| crystal | symmetry | system | method | remark | result |
|---|---|---|---|---|---|
| Al<sub>2</sub>GaBN<sub>4</sub> | #39 | N<sub>i</sub><sup>0</sup>, 32 atoms per supercell | MS2 | - | computed largest energy gap near the Fermi level 1.764 eV; computed energy gap between occupied and unoccupied states 1.764 eV |
| ruthenium boride Ru<sub>2</sub>B<sub>3</sub> | #194 | - | PBE | doubtful: it includes the strain energy of another functional's geometry | ΔH<sub>f</sub> -0.32 eV atom⁻¹ |
| tungsten titanium silicide WTiSi<sub>2</sub> | #187 | (010) surface, 4.5 Å thick film | PBE | - | surface energy σ 2.07 J/m^2 |
| platinum nickel germanide PtNiGe<sub>2</sub> | #31 | (100) surface, 5.4 Å thick film | rev-vdW-DF2 | - | D(E) averaged from about 0.4 eV below to about 0.4 eV above E<sub>F</sub> 0.525 states/eV per atom |
| magnesium zinc oxide Mg<sub>2</sub>Zn<sub>3</sub>O<sub>5</sub> | #8 | - | PBE+D3(BJ) | doubtful: the cell isn't fully relaxed | volume per atom 12.2 Å³/atom |
| intermetallic PtGa | - | thin film exposing the (110) face, about 10 Å thick, with magnesium in place of the outermost gallium | PBEsol | - | work function φ 3.76 eV |
| GaAlInScN<sub>4</sub> | #74 | - | PBEsol | - | average distance from Ga to its 6 nearest neighbors 2.148 angstrom |
| osmium selenide OsSe<sub>2</sub> | #58 | (010) surface, 14.9 Å thick film | PW91 | doubtful: it includes the strain energy of another functional's geometry | surface energy σ 1.15 J/m^2 |
| B2 TiZn | Pm-3m | (110) surface, 13.2 Å film | PBE+D2 | doubtful: it includes the strain energy of another functional's geometry | surface energy σ 2.30 J/m^2 |
| HfTeS2 | P21/m | sheet, 2 layers | PBE+D3(BJ) | - | ⟨d<sub>NN</sub>⟩ 2.578 angstrom; height difference Δz between the highest and lowest atoms 16.01 angstrom; average interlayer spacing 9.378 angstrom |
| indium gallium aluminum phosphide InGaAlP<sub>3</sub> | #8 | (010) surface, 4.0 Å thick film | PBE0@PBE | - | computed E<sub>g</sub>^dir 3.588 eV |
| SnSSe | #156 | P<sub>Se</sub> (site 2 of 3), 1 in every 12 substituted | PET-OMat-S+D3(BJ) (machine-learned potential) | - | ΔE<sub>sub</sub> 1.62 eV |
| intermetallic RuFe<sub>2</sub>Ni<sub>3</sub> | #123 | - | PBEsol | - | volume per atom 11.2 Å³/atom |
| Bi<sub>3</sub>SbTe<sub>6</sub> | - | Sb<sub>Bi</sub><sup>0</sup> (site 3 of 3) in a sheet, 20 atoms per supercell | PBE | - | conduction band minimum below the vacuum level 4.50 eV |
| LiBeAs | P4/nmm | (100) surface, 11.2 Å film | PBE | - | conduction band minimum below the vacuum level 2.93 eV |
| zirconium selenide ZrSe<sub>2</sub> | #194 | isolated sheet, 5 layers thick | PBE+D3(BJ) | - | energy of cleavage 0.46 J/m^2 |